Task: estimate the r²SCAN result for monoclinic CaBa₃N₂F₂ (Cm, #8).
Answer: formation energy -2.00 eV per atom

Task: estimate the r²SCAN result for tetragonal Mn₂PrSi₂B (P4/mmm, #123).
Answer: formation energy -0.48 eV per atom

Q: What does r2SCAN+U give for monoclinic Al₂FeLi₃O₆ (C2/m, #12)?
A: The formation energy is -2.65 eV per atom.

Q: What does r2SCAN+rVV10 give for rhombohedral Pt₂CsS₃ (R3̄m, #166)?
A: The formation energy is -0.82 eV per atom.

Q: What does GGA-PBEsol give for cubic Zr₃ScN₄ (Pm3̄m, #221)?
A: The formation energy is -2.00 eV per atom.

Q: What does r2SCAN+rVV10 give for Al3Se (R-3m)?
A: The formation energy is -0.07 eV per atom.

Q: What does r²SCAN give for ScTiP (P4/nmm)?
A: The formation energy is -1.24 eV per atom.

Q: What does r²SCAN give for hexagonal Sr₃SbN (P6₃/mmc, #194)?
A: The formation energy is -1.11 eV per atom.

Task: estimate the r2SCAN0 result for triclinic LiBaP₃O₉·3H₂O (P1̄, #2).
Answer: formation energy -2.05 eV per atom

Q: What does r²SCAN give for tetragonal CdMgGe₂P₄ (I4̄, #82)?
A: The formation energy is -0.29 eV per atom.

Task: estimate the r2SCAN+rVV10 result for trigonal Cd₂CaP₂ (P3̄m1, #164).
Answer: formation energy -0.72 eV per atom

Q: What does r2SCAN+U give for rhombohedral TiFeBiSrO₆ (R3, #146)?
A: The formation energy is -2.48 eV per atom.

Q: What does r2SCAN+rVV10 give for tetragonal HgK₂SiTe₄ (I4̄2m, #121)?
A: The formation energy is -0.65 eV per atom.

Task: estimate the r2SCAN+U result for Er2Zn(SeO4)2(TeO3)2 (P-1).
Answer: formation energy -1.86 eV per atom

Task: estimate the r2SCAN+rVV10 result for cubic Hf₃Li₅Se₈ (P4₃32, #212).
Answer: formation energy -1.50 eV per atom

Task: estimate the r²SCAN result for rhombohedral LiCrC₂O₆ (R3̄, #148).
Answer: formation energy -1.88 eV per atom

Task: estimate the r²SCAN result for monoclinic Y₂CaSe₄ (P2/m, #10).
Answer: formation energy -2.22 eV per atom

Task: estimate the r²SCAN result for RbNiH3 (P63/mmc).
Answer: formation energy -0.26 eV per atom

Task: estimate the r²SCAN result for NbRh (P4/mmm).
Answer: formation energy -0.45 eV per atom

Q: What does r²SCAN give for TbCrB4 (Pbam)?
A: The formation energy is -0.71 eV per atom.

Task: estimate the r²SCAN result for hexagonal Mn3Ge (P63/mmc).
Answer: formation energy -0.12 eV per atom

Task: estimate the r²SCAN result for tetragonal Rh₃Ni (I4/mmm, #139).
Answer: formation energy 0.02 eV per atom

Q: What does r2SCAN+rVV10 give for monoclinic CdHg₂Te₃ (Cc, #9)?
A: The formation energy is -0.28 eV per atom.

Task: estimate the r2SCAN+U result for TlBa2Cr2F11 (I4/mmm).
Answer: formation energy -3.39 eV per atom